{"formula": "m-ZrO2(-111) hydroxylated with 4.5 bridging OH nm⁻²", "case": "reaction [C2H3O2]* + Ru(tmm)(CO)3 → [C2H3O2]Ru(tmm)(CO)2* + CO (Ru(tmm)(CO)3 = tricarbonyl(trimethylenemethane)ruthenium) at a full inhibitor layer of acetic acid (bound by AcOH + OH* → C2H3O2* + H2O; 4.5 per nm²), 1.33 nm² supercell, gas pressure 10 Pa", "xc": "transition-state theory on rev-vdW-DF2//r²SCAN+rVV10", "remark": "not checked against measurements; with estimated vibrations", "log10 of the net rate per site in s⁻¹, ignoring competing reactions (150 °C)": -19.8, "log10 of the net rate per site in s⁻¹, ignoring competing reactions (250 °C)": -16.2, "log10 of the net rate per site in s⁻¹, ignoring competing reactions (350 °C)": -13.7}
{"formula": "bare tungsten(110)", "case": "reaction Mo(NtBu)2(NMe2)2 → Mo(NtBu)(NMe2)2* + NtBu* (Mo(NtBu)2(NMe2)2 = bis(tert-butylimido)bis(dimethylamido)molybdenum) at a full inhibitor layer of 3-hexyne (bound by hexyne → C6H9* + ½ H2; 3.4 per nm²), 1.48 nm² supercell, gas pressure 10 Pa", "xc": "transition-state theory on r²SCAN+rVV10", "remark": "not checked against measurements; from a constrained structure, not a true saddle; its electronic state is in doubt; the final products' energy is unknown; with estimated vibrations", "log10 of the net rate per site in s⁻¹, ignoring competing reactions (150 °C)": -88.3, "log10 of the net rate per site in s⁻¹, ignoring competing reactions (250 °C)": -72.7, "log10 of the net rate per site in s⁻¹, ignoring competing reactions (350 °C)": -62.1}
{"formula": "amorphous HfO2 surface bearing 6.7 OH groups per nm²", "case": "reaction MoCl5 → MoCl4* + Cl*, 1.19 nm² supercell, gas pressure 10 Pa", "xc": "transition-state theory on HSE06-D3(BJ)//r²SCAN+rVV10", "remark": "r2SCAN+rVV10 missed its lab check on sticking probabilities; includes a rearrangement of the surface; one patch of a glass that a learned potential made; other bonds change too", "log10 of the net rate per site in s⁻¹, ignoring competing reactions (150 °C)": 4.2, "log10 of the net rate per site in s⁻¹, ignoring competing reactions (250 °C)": 4.1, "log10 of the net rate per site in s⁻¹, ignoring competing reactions (350 °C)": 4.1, "log10 of the net rate per site in s⁻¹, ignoring competing reactions (450 °C)": 4.1}
{"formula": "amorphous Al2O3 with 7.2 OH per nm²", "case": "reaction O-H* + Ru(tmm)(CO)3 → O-Ru(CO)3(tmm·H)* (Ru(tmm)(CO)3 = tricarbonyl(trimethylenemethane)ruthenium) at a full inhibitor layer of aniline (bound by aniline + OH* → C6H6N* + H2O; 4.5 per nm²), less one molecule per cell,, 1.11 nm² cell, gas at 10 Pa", "xc": "transition-state theory on ωB97M-V//r²SCAN+rVV10", "remark": "not checked against measurements; a surface atom is drawn up, over an unknown barrier; from a constrained structure, not a true saddle; one patch of a glass that a learned potential made; the final products' energy is unknown; the slab has a lower form; with estimated vibrations", "log10 of the net rate per site in s⁻¹, ignoring competing reactions (150 °C)": -39.9, "log10 of the net rate per site in s⁻¹, ignoring competing reactions (250 °C)": -32.6, "log10 of the net rate per site in s⁻¹, ignoring competing reactions (350 °C)": -27.6}
{"formula": "Cu2O(100) surface bearing 5.6 bridging OH groups per nm², representing the native oxide of copper", "case": "reaction O-H* + WF6 → O-WF5* + HF, 1.43 nm² supercell, gas pressure 10 Pa", "xc": "transition-state theory on rev-vdW-DF2//r²SCAN+rVV10", "remark": "this method missed its lab check on sticking probabilities", "log10 of the net rate per site in s⁻¹, ignoring competing reactions (150 °C)": -1.5, "log10 of the net rate per site in s⁻¹, ignoring competing reactions (250 °C)": -1.3, "log10 of the net rate per site in s⁻¹, ignoring competing reactions (350 °C)": -1.1, "log10 of the net rate per site in s⁻¹, ignoring competing reactions (450 °C)": -0.9}
{"formula": "methylated amorphous SiO2 (a model of SiOCH), with 2.8 Si-CH3 and 1.4 OH per nm²", "case": "reaction [C2H3O2]* + RuCp2 → C5H5* + [C2H3O2]Ru(C5H5) (RuCp2 = bis(cyclopentadienyl)ruthenium) at a full inhibitor layer of acetic acid (bound by AcOH + OH* → C2H3O2* + H2O; 0.7 per nm²), 1.45 nm² cell, gas at 10 Pa", "xc": "transition-state theory on optB88-vdW//r²SCAN+rVV10", "remark": "not checked against measurements; a higher saddle may lie on the way; from a constrained structure, not a true saddle; one patch of a glass that a learned potential made; the by-product is still bonded; the slab may have a lower form; with estimated vibrations", "log10 of the net rate per site in s⁻¹, ignoring competing reactions (150 °C)": -33.3, "log10 of the net rate per site in s⁻¹, ignoring competing reactions (250 °C)": -27.0, "log10 of the net rate per site in s⁻¹, ignoring competing reactions (350 °C)": -22.7}
{"formula": "bare molybdenum(110)", "case": "reaction Hf(NMe2)4 → C8H23HfN4* + H* (by C-H scission; Hf(NMe2)4 = tetrakis(dimethylamido)hafnium) at a full inhibitor layer of 3-hexyne (bound by hexyne → C6H9* + ½ H2; 3.3 per nm²), less one molecule per cell,, 1.54 nm² supercell, gas pressure 10 Pa", "xc": "transition-state theory on r²SCAN+rVV10", "remark": "not checked against measurements; assumes that the H is carried off; with estimated vibrations", "log10 of the net rate per site in s⁻¹, ignoring competing reactions (150 °C)": -1.8, "log10 of the net rate per site in s⁻¹, ignoring competing reactions (250 °C)": -2.6, "log10 of the net rate per site in s⁻¹, ignoring competing reactions (350 °C)": -3.2}
{"formula": "amorphous Ta2O5 with 4.7 OH per nm²", "case": "reaction O-[C3H9Si]* + Hf(NMe2)4 → O-Hf(NMe2)3* + [C3H9Si]NMe2 (Hf(NMe2)4 = tetrakis(dimethylamido)hafnium) at a full inhibitor layer of (dimethylamino)trimethylsilane (bound by SiMe3(NMe2) + H* → SiC3H9* + C2H7N; 3.9 per nm²), less one molecule per cell,, 1.27 nm² cell, gas at 10 Pa", "xc": "transition-state theory on rev-vdW-DF2//r²SCAN+rVV10", "remark": "not checked against measurements; from a constrained structure, not a true saddle; one patch of a glass that a learned potential made; the slab has a lower form; with estimated vibrations", "log10 of the net rate per site in s⁻¹, ignoring competing reactions (150 °C)": -25.1, "log10 of the net rate per site in s⁻¹, ignoring competing reactions (250 °C)": -21.4, "log10 of the net rate per site in s⁻¹, ignoring competing reactions (350 °C)": -18.8}
{"formula": "bare copper(111)", "case": "reaction Ru(EtCp)2 → C14H17Ru* + H* (by C-H scission; Ru(EtCp)2 = bis(ethylcyclopentadienyl)ruthenium) at a full inhibitor layer of hexanethiol (bound by HexSH → C6H13S* + ½ H2; 6.1 per nm²), 1.48 nm² supercell, gas pressure 10 Pa", "xc": "transition-state theory on rev-vdW-DF2//r²SCAN+rVV10", "remark": "not checked against measurements; a surface atom is drawn up, over an unknown barrier; from a constrained structure, not a true saddle; the final products' energy is unknown; with estimated vibrations", "log10 of the net rate per site in s⁻¹, ignoring competing reactions (150 °C)": -66.5, "log10 of the net rate per site in s⁻¹, ignoring competing reactions (250 °C)": -53.9, "log10 of the net rate per site in s⁻¹, ignoring competing reactions (350 °C)": -45.3}
{"formula": "amorphous Si3N4 with 4.3 NH2 and 4.3 NH per nm²", "case": "reaction N-H* + SiMe2(nOct)(NMe2) → N-SiMe2(nOct)* + HNMe2 (SiMe2(nOct)(NMe2) = (dimethylamino)dimethyl(octyl)silane), 2.33 nm² cell, gas at 10 Pa", "xc": "transition-state theory on r²SCAN+rVV10", "remark": "this method missed its lab check on sticking probabilities; its edge-sharing tetrahedra may be unusually reactive; one patch of a glass that a learned potential made; the slab has a lower form", "log10 of the net rate per site in s⁻¹, ignoring competing reactions (150 °C)": -10.9, "log10 of the net rate per site in s⁻¹, ignoring competing reactions (250 °C)": -9.8, "log10 of the net rate per site in s⁻¹, ignoring competing reactions (350 °C)": -9.0, "log10 of the net rate per site in s⁻¹, ignoring competing reactions (450 °C)": -8.4}
{"formula": "bare ruthenium(0001)", "case": "reaction Hf(NEtMe)4 → C12H31HfN4* + H* (by C-H scission; Hf(NEtMe)4 = tetrakis(ethylmethylamido)hafnium) at a full inhibitor layer of ethanol (bound by EtOH → C2H5O* + ½ H2; 5.7 per nm²), less one molecule per cell,, 1.57 nm² supercell, gas pressure 10 Pa", "xc": "transition-state theory on rev-vdW-DF2//r²SCAN+rVV10", "remark": "not checked against measurements; assumes that the H is carried off; with estimated vibrations", "log10 of the net rate per site in s⁻¹, ignoring competing reactions (150 °C)": -10.1, "log10 of the net rate per site in s⁻¹, ignoring competing reactions (250 °C)": -9.5, "log10 of the net rate per site in s⁻¹, ignoring competing reactions (350 °C)": -9.0}
{"formula": "amorphous InGaZnO4 with 6.9 OH per nm²", "case": "reaction HfCl4 → HfCl3* + Cl* at a full inhibitor layer of aniline (bound by aniline + OH* → C6H6N* + H2O; 4.3 per nm²), 1.16 nm² cell, gas at 10 Pa", "xc": "transition-state theory on HSE06-D3(BJ)//r²SCAN+rVV10", "remark": "not checked against measurements; an unconfirmed saddle; one patch of a glass that a learned potential made; the product can fall back, so it assumes a further step that takes 1 s; the slab has a lower form; with estimated vibrations", "log10 of the net rate per site in s⁻¹, ignoring competing reactions (150 °C)": -17.0, "log10 of the net rate per site in s⁻¹, ignoring competing reactions (250 °C)": -16.4, "log10 of the net rate per site in s⁻¹, ignoring competing reactions (350 °C)": -16.0}
{"formula": "bare TiN(100)", "case": "reaction MoO2Cl2 → MoO2Cl* + Cl* at a full inhibitor layer of HCOOH (bound by HCOOH → CHO2* + ½ H2; 5.6 per nm²), 1.78 nm² cell, gas at 10 Pa", "xc": "transition-state theory on optB88-vdW//r²SCAN+rVV10", "remark": "not checked against measurements; from a constrained structure, not a true saddle; other bonds change too; the inhibitors move aside, over an unknown barrier; the product can fall back, so it assumes a further step that takes 1 s; with estimated vibrations", "log10 of the net rate per site in s⁻¹, ignoring competing reactions (250 °C)": -14.9, "log10 of the net rate per site in s⁻¹, ignoring competing reactions (400 °C)": -14.6, "log10 of the net rate per site in s⁻¹, ignoring competing reactions (550 °C)": -14.5}
{"formula": "H/Si(100)-(2×1) at one H per dimer atom", "case": "reaction Si-H* + HfCl4 → Si-Cl* + HfHCl3 at a full inhibitor layer of butylphosphonic acid (bound by BuPO3H2 + H* → PC4H10O3* + H2; 5.1 per nm²), 1.18 nm² supercell, gas pressure 10 Pa", "xc": "transition-state theory on r²SCAN+rVV10", "remark": "not checked against measurements; no saddle was found; the products lie above the transition state; with estimated vibrations", "log10 of the net rate per site in s⁻¹, ignoring competing reactions (150 °C)": -25.8, "log10 of the net rate per site in s⁻¹, ignoring competing reactions (250 °C)": -20.0, "log10 of the net rate per site in s⁻¹, ignoring competing reactions (350 °C)": -16.0}
{"formula": "amorphous TiO2 with 4.1 OH per nm²", "case": "reaction O-H* + MoO2Cl2 → O-MoOCl2(OH)*, 1.46 nm² cell, gas at 10 Pa", "xc": "transition-state theory on rev-vdW-DF2//r²SCAN+rVV10", "remark": "this method missed its lab check on sticking probabilities; a lower path may exist; one patch of a glass that a learned potential made; the product can fall back, so it assumes a further step that takes 1 s; with estimated vibrations", "log10 of the net rate per site in s⁻¹, ignoring competing reactions (150 °C)": -3.1, "log10 of the net rate per site in s⁻¹, ignoring competing reactions (250 °C)": -4.8, "log10 of the net rate per site in s⁻¹, ignoring competing reactions (350 °C)": -6.3, "log10 of the net rate per site in s⁻¹, ignoring competing reactions (450 °C)": -7.3}
{"formula": "Si0.5Ge0.5(100)-(2×1):Cl (1 Cl per dimer atom)", "case": "reaction Cl* + AsH3 → AsH2* + HCl, 1.22 nm² supercell, gas pressure 10 Pa", "xc": "transition-state theory on optB88-vdW//r²SCAN+rVV10", "remark": "r2SCAN+rVV10 missed its lab check on sticking probabilities; one random arrangement of the alloy", "log10 of the net rate per site in s⁻¹, ignoring competing reactions (150 °C)": -9.4, "log10 of the net rate per site in s⁻¹, ignoring competing reactions (250 °C)": -7.4, "log10 of the net rate per site in s⁻¹, ignoring competing reactions (350 °C)": -6.0, "log10 of the net rate per site in s⁻¹, ignoring competing reactions (450 °C)": -4.9}